Computed values

PBEsol on HSE06 geometries gives a substitutional Ag impurity at the Ga site (Ag(Ga)) in α-gallium nitride (charge -1, spin 1/2, about C3v symmetry, nucleus: Ga with 4 N at 1.95 to 1.96 Å, 7.3 Å from the atom with the most spin) (remark: the isotropic part lacks core polarization) an isotropic hf interaction constant a of ⁶⁹Ga of 14.7 MHz and an anisotropic part (A∥ − a_iso)/2 of the ⁶⁹Ga hyperfine interaction of 0.95 MHz.